Computed values

Substitutional Sb on the Ge site in Ag2MgGeO4 [I-4] was studied in HSE06, where its (+1/0) defect level above the top of the valence band equals 1.93 eV and its donor ionization energy (+1/0) equals 0.05 eV. Within r2SCAN+rVV10 with HSE06 band edges, Si on P's site in K4BeP2 [R-3m] (in the growth that favours it most) is found to have an energy of formation for net charge +1 with the electron chemical potential at the VBM of 0.84 eV, an energy of formation for net charge 0 with the electron chemical potential at the VBM of 0.97 eV and an energy of formation for net charge -1 with the electron chemical potential at the VBM of 2.68 eV.